First-principles data

Task: estimate the r2SCAN+rVV10 result for monoclinic HIS [P2_1].
Answer: calculated band gap 1.82 eV